CrBe2 (space group P63/mmc), no spin
functional: r2SCAN meta-GGA
theoretical bandgap: 0.00 eV